AlB2-type TiB2 (#191), neutral oxygen interstitial (O(i)), supercell of 24 atoms, under titanium-rich conditions by PBEsol → defect formation enthalpy ΔH_f 2.47 eV
Y3LaO6 (#156), neutral oxygen self-interstitial (O(i)), pure-element reservoirs, 30-atom supercell by PBE (remark: doubtful: it includes the strain energy of another functional's geometry) → defect formation enthalpy ΔH_f 0.74 eV
ZnMgO2 (#26), neutral oxygen vacancy (V(O)) (site 1 of 2), pure-element reservoirs, 32-atom supercell by PBE → defect formation enthalpy ΔH_f 4.69 eV
WHfN2 (#187), neutral tungsten antisite on the hafnium site (W(Hf)), pure-element reservoirs, 36-atom supercell by PET-OMat-S (machine-learned potential) → defect formation enthalpy ΔH_f 2.45 eV
Al3AsSb2 (#8), neutral aluminum antisite on the antimony site (Al(Sb)), biaxially strained by -1% in the (001) plane, supercell of 30 atoms, pure-element chemical potentials by PBE (remark: doubtful) → defect formation enthalpy ΔH_f 2.37 eV
Zn4SSeTe2 (#111), neutral sulfur self-interstitial (S(i)), pure-element reservoirs, 32-atom supercell by PBEsol → defect formation enthalpy ΔH_f 0.87 eV
Zn2SeTe (#160), neutral tellurium vacancy (V(Te)), pure-element reservoirs, 28-atom supercell by LDA (remark: doubtful: it includes the strain energy of another functional's geometry) → defect formation enthalpy ΔH_f 2.96 eV
BeK4PAs (#160), neutral arsenic vacancy (V(As)), pure-element reservoirs, 28-atom supercell by LDA (remark: doubtful: it includes the strain energy of another functional's geometry) → defect formation enthalpy ΔH_f 3.26 eV
NiCo (#166), neutral nickel vacancy (V(Ni)), supercell of 32 atoms, under nickel-rich conditions by PBEsol → defect formation enthalpy ΔH_f 2.01 eV
AlGa4P5 (#8), neutral phosphorus vacancy (V(P)) (site 4 of 5), pure-element reservoirs, 30-atom supercell by LDA (remark: doubtful: it includes the strain energy of another functional's geometry) → defect formation enthalpy ΔH_f 3.96 eV
IrLaSi3 (#107), neutral lanthanum vacancy (V(La)), pure-element reservoirs, 25-atom supercell by r²SCAN → defect formation enthalpy ΔH_f 4.79 eV
YB6 (#221), neutral yttrium vacancy (V(Y)), supercell of 28 atoms, under yttrium-rich conditions by SCAN (remark: doubtful: it includes the strain energy of another functional's geometry) → defect formation enthalpy ΔH_f 2.94 eV
SnPbSeTe (#160), neutral tin vacancy (V(Sn)), pure-element reservoirs, 28-atom supercell by rev-vdW-DF2 → defect formation enthalpy ΔH_f 1.72 eV
ZrHf (#187), neutral zirconium vacancy (V(Zr)), supercell of 36 atoms, under hafnium-rich conditions by PBE → defect formation enthalpy ΔH_f 2.11 eV
Ga3InP3As (#156), neutral arsenic vacancy (V(As)), pure-element reservoirs, 32-atom supercell by LDA (remark: doubtful: it includes the strain energy of another functional's geometry) → defect formation enthalpy ΔH_f 3.20 eV
zinc-blende GaAs (F-43m), neutral As vacancy, 32-atom cell, Ga-rich by r²SCAN (remark: doubtful) → defect formation enthalpy ΔH_f 3.01 eV